Computed values

With HISS, we obtain for the (110) surface of Ga2PBi [I-42d] (8.3 Å film) a calculated minimum direct energy gap of 1.825 eV. Calculations on the (001) surface of SrSeO3 [P21/m] (12.5 Å film) with DFT-HSE06 yield a calculated minimum direct energy gap of 5.184 eV. Calculations on the (110) facet of AcClS [F$\bar{4}$3m] (7.4 Å thick) with HISS yield a calculated minimum direct energy gap of 4.342 eV. Calculations on Mg2Zn3S5 [Imm2] with HISS yield a calculated minimum direct energy gap of 4.179 eV. With DFT (LDA), we obtain for a two-dimensional crystal of Cl$_6$Na$_2$Pd [R$\bar{3}$] (2-layer slab) a calculated minimum direct energy gap of 1.676 eV. Calculations on the (100) surface of CsNaPtAs2 [Cmcm] (10.2 Å film) with DFT-HSE06 yield a calculated minimum direct energy gap of 0.860 eV. With DFT-HSE06, we obtain for the (010) facet of BeHg$_4$Te$_5$ [Cm] (4.5 Å thick) a calculated minimum direct energy gap of 2.191 eV. Calculations on BGaP$_2$ [P3m1] with DFT-r2SCAN yield a calculated minimum direct energy gap of 0.774 eV. Calculations on the (100) facet of BeTe$_3$Zn$_2$ [Imm2] (8.4 Å thick) with DFT-HSE06 yield a calculated minimum direct energy gap of 2.906 eV. With DFT-HSE06, we obtain for a thin film exposing the (11$\bar{2}$0) face of BGa$_4$P$_4$Sb (roughly 8 angstroms thick, using the ordered phase's crystallographic axes, outermost phosphorus atoms replaced by arsenic) a calculated minimum direct energy gap of 1.137 eV. With HSE12, we obtain for a sheet of AsP3 [Pm] (3 layers) a calculated minimum direct energy gap of 1.654 eV. Calculations on a (100) film of TaAsO5 (about 10 Å thick (on the ordered crystal's own axes), with Se for the outermost O) with DFT (LDA) yield a calculated minimum direct energy gap of 0.696 eV. Calculations on the (11$\bar{2}$0) facet of O$_3$Pb$_2$ [R$\bar{3}$] (8.6 Å thick) with DFT-HSE06 yield a calculated minimum direct energy gap of 2.031 eV. With DFT-HSE06, we obtain for the (010) facet of FeSbSe [P2$_1$/c] (9.0 Å thick) a calculated minimum direct energy gap of 0.996 eV. With DFT-PBEsol, we obtain for the (010) surface of MgBe2Te3 [Cc] (6.3 Å film) a calculated minimum direct energy gap of 1.833 eV. With DFT-HSE06, we obtain for the (100) facet of Br$_2$K$_2$ORb$_2$ [I4/mmm] (10.3 Å thick) a calculated minimum direct energy gap of 2.049 eV. Calculations on a two-dimensional crystal of MoS$_3$SeW [C2/m] (2-layer slab) with r2SCAN+D3(BJ) yield a calculated minimum direct energy gap of 1.632 eV. With DFT-HSE06, we obtain for the (010) facet of Mg$_3$S$_2$Se [Immm] (7.9 Å thick) a calculated minimum direct energy gap of 3.320 eV. Calculations on the (11$\bar{2}$0) facet of I$_3$K$_2$Rb [P$\bar{3}$m1] (12.6 Å thick) with DFT-HSE06 yield a calculated minimum direct energy gap of 4.346 eV. Calculations on the (100) facet of Ca$_2$Cl$_5$Rb [Immm] (10.5 Å thick) with DFT-HSE06 yield a calculated minimum direct energy gap of 5.429 eV. With HSE12, we obtain for the (110) facet of AuSbTe [C2/c] (4.2 Å thick) a calculated minimum direct energy gap of 1.286 eV. With DFT-r2SCAN, we obtain for the (100) surface of Mg3ZnO4 [Imm2] (3.5 Å film) a calculated minimum direct energy gap of 2.815 eV. With DFT-PBEsol, we obtain for the (100) surface of HgGeSe [Pmn21] (9.7 Å film) a calculated minimum direct energy gap of 0.762 eV. Calculations on the (11$\bar{2}$0) facet of Cl$_6$InRbSn [P312] (14.1 Å thick) with MS1 yield a calculated minimum direct energy gap of 3.562 eV. Calculations on KNa2P [Pmmn] with evGW0@r2SCAN yield a calculated minimum direct energy gap of 1.087 eV. Calculations on the (010) facet of Pb$_3$S$_4$Sn [P2$_1$/m] (8.3 Å thick) with HSEsol yield a calculated minimum direct energy gap of 2.006 eV. Calculations on the (11$\bar{2}$0) facet of MgP$_2$Zn$_2$ [P$\bar{3}$m1] (9.8 Å thick) with WC yield a calculated minimum direct energy gap of 0.654 eV. With DFT-HSE06, we obtain for the (100) facet of O$_2$Pb [C2/m] (7.8 Å thick) a calculated minimum direct energy gap of 1.652 eV. With r2SCAN+rVV10, we obtain for a sheet of Tl2ZrBr6 [R-3] (1 layer) a calculated minimum direct energy gap of 3.100 eV. Calculations on the (11-20) surface of corundum-type In2O3 [R-3c] (8.3 Å film) with PBEsol+D3 yield a calculated minimum direct energy gap of 0.701 eV. When bulk In2O3 (cubic, Ia-3) is measured, the band gap is 2.8 eV. With DFT-HSE06, we obtain for the (101) surface of SrBe2P2 [I4/mmm] (10.5 Å film) a calculated minimum direct energy gap of 1.595 eV. With HISS, we obtain for double perovskite AlCa$_2$NbO$_6$ a calculated minimum direct energy gap of 6.037 eV.